HSE06 + SOC gives BaYCuTe2S in #63 a S (undoped, τ ∝ 1/DOS, 600 K) of -431 μV/K and a S (undoped, τ ∝ 1/DOS, 900 K) of -382 μV/K. r2SCAN + SOC gives Ba3Sn2 in #96 (remark: The undoped crystal's own electrons and holes change the coefficient by 10 μV/K or more up to 10¹⁹ per cm³ at 600 K and up to 10²⁰ at 900 K, and the second set's often at heavier doping and lower temperature too. Those values, of which some even have their sign reversed, hang on the gap, and on giving electrons and holes the same relaxation time. r2SCAN usually makes a gap too narrow. HSE06 gives these bands a gap of 0.71 eV) an undoped electrical conductivity over relaxation time along the a axis at room temperature of 3.8e-05 ×10¹⁸ per Ω m s, an undoped electrical conductivity over relaxation time along the a axis at 600 K of 0.028 ×10¹⁸ per Ω m s and an undoped electrical conductivity over relaxation time along the a axis at 900 K of 0.27 ×10¹⁸ per Ω m s. DFT (r2SCAN) predicts that Ba3(BO3)As in #194 has an electron-phonon contribution to the band gap temperature coefficient at room temperature (fixed lattice) of -0.43 meV/K, a fixed-lattice el-ph contribution to ΔEg(ZPR) of -178 meV and a vibrational correction to the static bandgap at room temperature without lattice expansion of -258 meV. HSE06 + SOC predicts that holes in bixbyite In2O3 in Ia-3 (remark: The holes are so heavy that they may hop rather than move in bands, which the calculation assumes) has a S (900 K, doping 1e+18 cm⁻³) of 884 μV/K, a S (900 K, doping 1e+19 cm⁻³) of 686 μV/K, a S (900 K, doping 1e+20 cm⁻³) of 488 μV/K and a S (900 K, doping 1e+21 cm⁻³) of 288 μV/K.